Simulation summary

Ni(cyclo-CCHCHCHCH)(NO) adsorbed on the Al termination of Ni2Al3(10-11)
functional: rev-vdW-DF2
remark: some starts fell apart, so it may be short-lived
nearest-neighbour Ni_ads–Al_surf distance: 2.29 Å
nearest-neighbour C_ads–Al_surf distance: 2.01 Å
nearest-neighbour N_ads–Al_surf distance: 1.97 Å
nearest-neighbour O_ads–Al_surf distance: 1.77 Å
maximum Ni-C bond length within the adsorbate: 2.21 Å
longest C–C bond in the adsorbed species: 1.45 Å